- In<sub>7</sub>Ag in P-6m2: DFT-PBEsol (remark: doubtful: the cell and its end members may not have kept one structure) ΔH<sub>mix</sub> from the P63/mmc end members Ag and In 42.33 meV atom⁻¹